First-principles data

* InGa2S3 in C2/m: PET-OMAD-S+D3(BJ) (machine-learned potential) lowest optical-branch frequency at the BZ center (negative for an imaginary mode) 54.14 cm⁻¹